DFT results

crystal & space group & system & measured & theory & remark & result \\
\hline
TeSePtS$_{6}$ & Cm & - & - & rVV10 & - & orientationally averaged effective hole mass (harmonic average) 0.771 m₀; max. Γ phonon freq. (computed cell) 309.3 cm^-1 \\
VO$_{2}$(R) & - & at 2.5 GPa & VO2 (monoclinic M) at ambient pressure: band gap 0.7 eV (approximate, insulating low-temperature phase) & HSE12s & doubtful & calculated energy band gap 0.99 eV \\
NbWSe$_{2}$Te$_{2}$ & P3m1 & - & - & HSE06 & - & density of states N(E) averaged over approximately E$_{F}$ ± 0.2 eV 0.420 states/eV per atom \\
NaHgBiF$_{6}$ & P3 & - & - & SevenNet-l3i5 (machine-learned potential) & - & bulk modulus B 70 GPa \\